Formula & Symmetry & Theory & Magnetic moment [μB/atom] \\
\hline
RbCuThSeS2 & Cmcm & r2SCAN & 0.00 \\
monoclinic SrAl$_2$S$_4$ & C2/c & r2SCAN & 0.00 \\